First-principles data

β-Si₃N₄ (0001) slab with 6.0 surface NH₂ and 6.0 surface NH per square nanometer, etch step (*N)2(*NH)Si(NH2) + H2O(g) → (*N)2Si(NH2)(OH)···*NH2 (H2O adding across the Si-N back bond (to *NH)), surface unit cell of 1.50 nm² by transition-state theory on r2SCAN+rVV10 (remark: this method missed its lab check on barriers) → log10 r (r in s⁻¹ per free site) from the gas phase at 1 Torr, 25 °C -22.3, log10 r (r in s⁻¹ per free site) from the gas phase at 1 Torr, 250 °C -12.0, log10 r (r in s⁻¹ per free site) from the gas phase at 1 Torr, 600 °C -6.4, base-10 logarithm of the forward rate constant in s⁻¹ at 25 °C, with the adsorbed state as the initial state -18.7, base-10 logarithm of the forward rate constant in s⁻¹ at 250 °C, with the adsorbed state as the initial state -5.6, base-10 logarithm of the forward rate constant in s⁻¹ at 600 °C, with the adsorbed state as the initial state 1.3
the gas-phase dissociative electron attachment e⁻ + Se(NMe2)(OH) → Se(OH)⁻ + NMe2 by B2GP-PLYP-D3(BJ)//ωB97X-D3(BJ) (remark: not checked against measurements) → reaction threshold energy from thermochemistry at 0 K 0.55 eV
Na on Cu's site in amorphous Cu50Ta50, mean over sites by RPBE on r2SCAN geometries (remark: not checked against measurements; a learned potential made the glass; only 2 sites gave a value; sites were chosen for an easy hop of the host's atom) → solute–vacancy binding energy for an adjacent Cu vacancy (positive = attraction) 0.43 eV
amorphous InGaZnO4, In atom (bonded to 5 O; 3.89 Å from the defect) at an O vacancy holding one H (charge -1; as H on metal; the missing O was bonded to 1 In, 1 Ga and 1 Zn; nearest metals In at 1.6 Å, Ga at 1.7 Å, Zn at 2.5 Å, Zn at 2.7 Å and Ga at 3.7 Å) by LAK on r2SCAN geometries (remark: such values missed their lab check, which had only other elements; a learned potential made the glass; metals trap two of the electrons, and in HSE06 such forms are almost never as stable as charge +1) → nuclear quadrupole interaction constant C_Q(¹¹⁵In) -160 MHz
fault with a rigid-body translation of about [0.7 -0.7 0.5] originating from a 1/2[1 1̄ 1] antiphase domain boundary on (1 1 0) in CsCl-structure NiAl by r2SCAN (remark: not checked against measurements; it slid to another displacement vector as it relaxed) → anti-phase boundary energy 0.548 J m⁻²
non-crystalline In–Ga–Zn oxide with [In]:[Ga]:[Zn] = 2:1:2, Zn atom (bonded to 4 O; 3.60 Å from the defect) at an O vacancy (charge 0; the missing O was bonded to 2 In and 2 Zn; nearest metals Zn at 1.6 Å, Zn at 1.7 Å, In at 1.9 Å, In at 2.6 Å and Ga at 3.4 Å) by r2SCAN (remark: not checked against measurements; a learned potential made the glass; with the core hole its sign may differ) → initial-state Zn 1s core-level binding energy shift relative to the Zn average in the defect-free film 0.02 eV, Zn 1s binding energy shift in the initial-state approximation, relative to the same atom without the defect -0.12 eV
4H-SiC in P6₃mc, #186, Nb(Si) center, at the k site of Si, total magnetic moment 0 μ_B for q = +1 and 1 μ_B for q = 0 by HISS (remark: this method missed its lab check) → (0/+) defect level above the top of the valence band 2.28 eV, (0/+) defect level below the bottom of the conduction band 1.40 eV
HfSiO4 in I41/amd, Y on Si's site by HSE06 (remark: this charge state isn't settled) → shortest Y–O separation, defect charge +3 1.98 Å, off-center distance of the Y dopant, charge state +3 1.54 Å, shortest Y–O separation, defect charge +2 2.02 Å, off-center distance of the Y dopant, charge state +2 1.35 Å, shortest Y–O separation, defect charge +1 2.01 Å, off-center distance of the Y dopant, charge state +1 0.66 Å
the reaction CHCHCCH* → CHCHC* + CH* on Al-terminated θ-CuAl2(001) by RPBE//rev-vdW-DF2 (remark: not checked against measurements) → reaction energy with each species adsorbed separately -0.44 eV
surface reaction CH₄_ads → CH₃_ads + H_ads on single-crystal Mo(111) by optB88-vdW//rev-vdW-DF2 (remark: not checked against measurements) → reaction energy with each species adsorbed separately -0.31 eV
SiO₂ (amorphous, 4.1 surface OH per nm²), C atom (in C7H11NZr; bonded to H, 2 C and Zr; one of 5 alike) of the adsorbed product of the step O-H* + O-Zr(C5H5)(NMe2)2* → (O)2Zr(C5H5)(NMe2)* + HNMe2 (earlier: ZrCp(NMe2)3 binds at O-H and loses NMe2 as HNMe2), surface concentration Γ = 0.69 nm⁻² by HSE06 ΔSCF on r2SCAN+rVV10 geometries (remark: not checked against measurements; one small patch, and a learned potential made the glass; the surface is metastable, as it has a lower form; the product may have lower forms) → core-level C 1s binding-energy shift (relative to C bonded to H, 2 C and Zr in gaseous ZrCp(NMe2)3) 0.84 eV
amorphous ternary oxide containing indium and zinc in a mole ratio of 1 to 1, Zn atom (bonded to 4 O; 2.60 Å from the defect) at an O vacancy holding one H (charge +1; as H on metal; the missing O was bonded to 3 In and 1 Zn; nearest metals In at 2.0 Å, In at 2.3 Å, In at 2.5 Å, Zn at 2.6 Å and Zn at 2.6 Å) by HSE06 on r2SCAN geometries (remark: such values missed their lab check; a learned potential made the glass; the sign means little, as η is near 1) → ⁶⁷Zn NMR quadrupolar coupling parameter C_Q -18.9 MHz